Simulation summary

compound	system	functional	remark	result
reaction RhH(CO)4(g) + e⁻ → RhH(CO)3⁻(g) + CO⁺(g) + e⁻	-	PBE0-D3(BJ)//ωB97X-D3(BJ)	not checked against measurements	thermochemical threshold energy at 0 K 13.58 eV
the gas-phase dissociative ionization e⁻ + ClO2 → ClO⁺ + O + 2 e⁻	-	ωB97M-V//ωB97X-D3(BJ)	not checked against measurements	thermochemical threshold energy at 0 K 13.24 eV
interstitial oxygen in amorphous indium gallium zinc oxide (In:Ga:Zn = 10:1:1)	at a site where it rests at charge 0 as a peroxide ion, with O bonded to In at 2.29 Å, In at 2.37 Å, and O bonded to Zn at 2.07 Å, In at 2.18 Å, In at 2.30 Å	r²SCAN	a learned potential made the glass; not checked against measurements, and a related check on crystals missed; the RPA puts such levels lower in energy; one site in one model	transition level below conduction band (0/-2) 0.53 eV
isolated V⁰–Cu⁰ atom pair	lowest electronic state found, relative to the separate atoms	scalar-relativistic MP2	not checked against measurements	interaction energy (1.5 Å apart) 6.585 eV; interaction energy (1.6 Å apart) 3.693 eV; interaction energy (1.8 Å apart) 0.582 eV; interaction energy (2 Å apart) -0.864 eV
the gas-phase ion-pair formation e⁻ + InMe2(AsH3) → InMe2⁻ + AsH3⁺ + e⁻	-	CCSD(T)//ωB97X-D3(BJ)	not checked against measurements	thermochemical threshold energy at 0 K 8.54 eV
Si	Ta_i center, charge +2, spin 3/2, about Td symmetry, nucleus: Si with 4 Si at 2.34 to 2.44 Å and 1 Ta at 2.49 Å, 2.49 Å from the atom with the most spin, mean of 4 alike	DD-PBE0 on HSE06 geometries	sensitive to the k-mesh; the isotropic part lacks core polarization	isotropic ²⁹Si hyperfine coupling a 3.67 MHz; axial ²⁹Si hyperfine coupling b (A∥ = a + 2b) 0.13 MHz
one yttrium atom on a suspended hexagonal BN single layer with one nitrogen monovacancy	-	r2SCAN+rVV10	not checked against measurements; a lower path may be missing; assumes that the spin changes freely	barrier to pass through the sheet from where it lands (from above) 3.41 eV; barrier to pass through the sheet from where it lands (from below) 3.41 eV
Cu_Co substitution at the Σ11 (113)[1-10] STGB in CaF2-type CoSi2	2.13 solute atoms per nm²	r²SCAN	the solute's site lies off the boundary plane	shortest Cu-Si distance 2.34 Å; shortest Cu-Co distance 2.66 Å; expansion normal to the boundary, relative to the clean one 0.02 Å
amorphous Ta2O5	reaction Ta-O + H2 → Ta-H + H-O of one molecule with one Ta-O bond, at one 1.98 Å bond picked for a low transition state and for a low product, with the attacked Ta bonded to 5 O, and the leaving O to 2 Ta at an angle of 105° to the bond	r2SCAN+rVV10	a learned potential made the glass	zero-point correction to the energy of the molecule beside the bond before it reacts (relative to the free gas and the empty glass) 0.14 eV
[1-10] asymmetric tilt boundary Σ3(774)/(558) in BCC W	-	r²SCAN	this method missed its lab check	grain boundary energy 2.517 J/m²; excess volume per area 0.33 Å
gas-phase ion-pair formation e⁻ + GaF3(py) → GaF2(py)⁺ + F⁻ + e⁻	py: pyridine	r2SCAN-D4//ωB97X-D3(BJ)	not checked against measurements	thermochemical threshold energy at 0 K 8.78 eV
am-SiO2 with a surface concentration of 4.1 Si-CH3 moieties per nm²	O atom (in CH2O2; bonded to H and C) of reacted HCOOH (turned into C2H5O2 (with CH3 from the slab, on Si)), coverage 0.69 per nm²	r2SCAN on r2SCAN+rVV10 geometries	one small patch, and a learned potential made the glass; other products may be lower	Bader charge of O (ground state) -1.21 e; Bader charge of O (with the core hole, counting its charge) -0.89 e; adsorbate's gain of Bader electrons with the core hole (which overstates the charge transfer) 0.32